{"formula": "CrAl18Y9Ca3SiO48", "sg": "P1", "xc": "r²SCAN+U", "onset of opposite-spin states below the top of the valence band [eV]": 0.01, "opposite-spin conduction band edge above the CBM [eV]": 1.14}
{"formula": "Ba3MnTi2O9", "sg": "P63mc", "xc": "r²SCAN+U", "largest spin magnetic moment in an atom-centered sphere [Bohr magnetons]": 2.60, "stabilization energy of the best altermagnetic state over the best competing magnetic state [meV per magnetic atom]": -2.9}
{"formula": "Sr3CuMnO6", "sg": "C2/c", "xc": "r²SCAN+U shifted to the HSE06 gap", "long-wavelength index of refraction": 2.01, "electronic dielectric constant": 4.02, "589 nm refractive index": 2.06, "static electronic birefringence": 0.122, "birefringence at a wavelength of 589 nm": 0.144, "Abbe number (νd)": 26}
{"formula": "CsNiScBr6", "sg": "P312", "xc": "r²SCAN+U+rVV10 shifted to the HSE06 gap", "E_onset (direct absorption, α = 1/μm) [eV]": 4.01, "calculated energy difference ΔE (absorption onset minus band gap) [eV]": 0.24, "E_onset (direct absorption, α = 10/μm) [eV]": 4.06, "direct contribution to the absorption coefficient at 589 nm [per μm]": 0.00, "maximum theoretical PV efficiency for a 0.5-micrometer-thick absorber (direct absorption only) [%]": 0.0}